## wurtzite gallium mononitride, vacancy–In defect pair (V$_\text{Ga}$–In$_\text{Ga}$), charge -2, spin 1/2, about Cs symmetry, nucleus: N with 2 Ga at 1.90 Å and 1 In at 2.07 Å, with the most spin
HSE results
¹⁴N HFC principal value A$_{ii}$ (lowest in magnitude): 1.68 MHz
intermediate-magnitude principal value of the ¹⁴N hyperfine tensor: 2.32 MHz
largest-magnitude principal component of the nitrogen-14 hyperfine interaction: 116 MHz
core-polarization contribution to the ¹⁴N isotropic hyperfine coupling constant: -38.8 MHz

## gas-phase conversion of Ga(CH$_3$)$_2$F to Ga(CH$_3$)F$_2$ via protonolysis by HF with release of CH$_4$
PBE0-D3(BJ)//ωB97X-D3(BJ) results
remark: the same calculation in ωB97M-V missed its lab check on activation energies
activation enthalpy ΔH‡ at 298 K for the singlet pathway from isolated reactants: 20.5 kJ/mol

## hexagonal lanthanum sesquioxide (#164), Hf on the La site (Hf$_\text{La}$), M$_{tot}$ = 1 μ_B at q = 0, M$_{tot}$ = 0 μ_B at q = -1, metastable state at q = 0
r²SCAN results
remark: one charge is never the lowest (negative U)
generalized coordinate change ΔQ, charge states 0/-1: 2.19 amu^½ Å
largest shift in atomic position between the relaxed 0 and -1 charge states: 0.09 Å

## chlorinated α-phase Al$_2$O$_3$(0001) bearing 5.1 terminal chlorine (Cl) and 5.1 bridging OH groups per nm², surface O atom (bonded to 3 Al, and to Zr of the adsorbate; 2.4 Å below the adsorbate-free surface's top heavy atom) beside the adsorbed product of the step O-H* + Zr(NMe2)4 → O-Zr(NMe2)3* + HNMe2, adsorbed at a surface density of 0.73 × 10¹⁴ per cm²
PBEsol ΔSCF on r2SCAN+rVV10 geometries results
remark: its lab check passed, but had no case like this; the product may have lower forms
O 1s binding energy (referenced to the vacuum level of the adsorbate-free surface, calibrated to one measured line): 538.08 eV
O 1s CLS relative to the substrate component: 0.04 eV

## single Sb_N substitution in the top atomic plane of the N-terminated (10$\bar{1}$1) surface of ε-TaN, optimized geometry has Sb off its nominal site
rev-vdW-DF2 results
remark: this method missed its lab check on pure metals; metastable, as the impurity lies lower away from the site
E$_{subst}$(Sb_N), chemical potentials μ_Sb = μ(SbH$_3$, gas) − 3/2 μ(H$_2$) and μ_N = μ(NH$_3$, gas) − 3/2 μ(H$_2$): -0.68 eV
E$_{segr}$ from a like site at 4.8 Å depth to this site (negative if exothermic): -9.15 eV

## wurtzite Al$_{0.67}$Sc$_{0.33}$N(0001) film sandwiched between two W(110) electrodes under short-circuit boundary conditions, 8 cation planes thick, ordered alloy with zigzag chains of the rarer cation, bcc W strained to fit the film, abrupt single-domain model, with 1/3 N removed for each outermost cation at its top interface, polarized toward the top interface
PBEsol with a finer k-mesh on r2SCAN+rVV10 geometries results
remark: the same calculation in HSE06 missed its lab check
electron injection barrier at the electrode from which the polarization points away: 0.76 eV
conduction-band offset from the electrode Fermi level (P toward the interface): 0.90 eV
hole barrier Φ$_h$ at the interface with negative bound polarization charge: 2.08 eV
p-type SBH (polarization into the interface): 1.94 eV

## monoclinic zirconium(IV) oxide (#14), Sc–Nb defect pair (Sc$_\text{Zr}$–Nb$_\text{Zr}$), charge -1, spin 1/2, about C1 symmetry, nucleus: Sc with 7 O at 2.07 to 2.32 Å, part of the defect, 3.87 Å from the atom with the most spin
DD-PBE0 on HSE06 geometries results
integrated spin magnetization in the atom's Voronoi volume: 0.004 electrons

## Sc(MeCp)3 adsorbed on Al/Sc-terminated Al3Sc(111) precovered with 6.9 H per nm², 2.03 nm² cell
rev-vdW-DF2 results
remark: the surface itself rearranges; the search may have missed a lower arrangement of the layer
shortest adsorbate-to-substrate C–Sc bond distance: 2.46 Å
longest scandium-carbon bond length in the adsorbate: 2.53 Å
longest C-C bond length in the adsorbate: 1.50 Å

## gaseous PtF6, name: platinum hexafluoride
binary-encounter-Bethe (BEB) theory on G0W0 levels//ωB97X-D3(BJ) results
remark: not checked against measurements
peak electron-impact TICS: 11.8 Å²
electron energy at the peak of the ionisation cross section: 116 eV

## amorphous In-Ga oxide (In:Ga = 1:2), In atom (neighbours O at 2.14, 2.14, 2.15, 2.21 and 2.29 Å; nearest metal Ga at 3.20 Å; 3.0 Å from the defect) at an O vacancy holding one H (charge 0; as H on metal; the missing O was bonded to 1 In and 2 Ga; nearest metals Ga at 1.7 Å, In at 2.1 Å, Ga at 2.4 Å, In at 3.0 Å and Ga at 3.6 Å)
HSE06 on r2SCAN geometries results
remark: not checked against measurements; a learned potential made the glass; it may ionize in a larger cell; this method's Ga and In couplings were 30 to 70% too small in two measured radicals; the isotropic part lacks core polarization; this form is never the stable one in HSE06
isotropic hyperfine parameter a for In-115: 692 MHz
¹¹⁵In hyperfine coupling tensor principal component (smallest in magnitude): 671 MHz
A$_{mid}$(¹¹⁵In) (hyperfine principal value of intermediate magnitude): 673 MHz
largest-magnitude eigenvalue of the In-115 hyperfine matrix: 730 MHz

## free-standing β-Ga$_2$O$_3$ (010) slab (C2/m phase) with 10 cation layers, orientation given for a 12.2 × 3.0 × 5.8 Å bulk cell, top and bottom each with 2 × (O exchanged for 2 Cl) per 69 Å²
r2SCAN+rVV10 results
remark: not checked against measurements
surface stress component parallel to the 5.81 Å lattice vector (positive = tensile): -0.89 N/m
surface stress τ transverse to the 5.81 Å unit-cell edge (τ > 0 tensile): -1.68 N/m
magnitude of the surface shear stress along the 5.81 Å cell edge: 0.51 N/m

## the reaction SiH3N(CH3)2* → N(CH3)2* + SiH3* on Si-terminated CoSi2(111) precovered with 3.4 acac per nm², 1.49 nm² cell, acac: acetylacetonate
r2SCAN+rVV10//rev-vdW-DF2 results
remark: the same calculation in rev-vdW-DF2 missed its lab check on clean surfaces' barriers; the surface itself rearranges; the layer rearranges into a lower form than its reference; an adsorbed state may be short-lived; it may split as it lands; the layer has a lower arrangement that the search missed; counts from the reactant's rearranged layer; the top may be too high, as its layer is in a higher form than the reactant's
E$_a$ from the adsorbed reactant: 1.60 eV